| Crystal | Space group | Method | Remark | Result |
|---|---|---|---|---|
| IrTl2NaCl6 | Fm-3m, #225 | HSE06 | - | computed Eg^dir 3.14 eV; computed band gap including spin-orbit coupling 2.89 eV; computed minimum vertical band gap in the presence of SOC 2.89 eV |
| C4H9NO3 | P212121 | HSE06 | - | computed Eg^dir 7.01 eV; computed band gap including spin-orbit coupling 7.00 eV |
| ordered Cs0.75Rb0.25F | I4/mmm, #139 | HSE06 | - | computed Eg^dir 7.26 eV; computed band gap including spin-orbit coupling 7.16 eV |
| Bi2Se2S | Immm, #71 | HSE06 | - | computed Eg^dir 0.85 eV; computed band gap including spin-orbit coupling 0.10 eV; computed minimum vertical band gap in the presence of SOC 0.10 eV |
| PuCe2Rb3Te6 | C2/m, #12 | HSE06 | - | computed Eg^dir 2.18 eV |
| CuDyPbSe3 | Pnma, #62 | HSE06 | 4f levels left out | computed Eg^dir 2.14 eV |
| Mn5NbP6O24 | P1, #1 | r2SCAN+U | - | computed Eg^dir 1.22 eV |
| C9H17NO6 | P21, #4 | HSE06 | - | computed Eg^dir 6.50 eV; computed band gap including spin-orbit coupling 6.50 eV |
| HgC2NH2I2 | P-1, #2 | HSE06 | - | computed Eg^dir 3.46 eV; computed band gap including spin-orbit coupling 3.14 eV; computed minimum vertical band gap in the presence of SOC 3.24 eV |
| SeF | P1, #1 | HSE06 | - | computed Eg^dir 2.14 eV; computed band gap including spin-orbit coupling 1.71 eV |
| C5H9DyN2O8 | C2221 | HSE06 | 4f levels left out | computed Eg^dir 6.42 eV |
| CdGa2SnAs4 | I-42m | HSE06 | - | computed Eg^dir 0.63 eV; computed band gap including spin-orbit coupling 0.51 eV; computed minimum vertical band gap in the presence of SOC 0.51 eV |
| Be2SrH6 | C2/m, #12 | HSE06 | - | computed Eg^dir 4.85 eV; computed band gap including spin-orbit coupling 4.17 eV |
| langasite-type NbFe3Sr3Si2O14 | - | HSE06 | - | computed Eg^dir 4.31 eV |
| RuZn2Cl8 | P-1, #2 | HSE06 | - | computed Eg^dir 1.84 eV |
| V2BaSiO8 | C2/m, #12 | HSE06 | - | computed Eg^dir 4.61 eV; computed band gap including spin-orbit coupling 4.58 eV |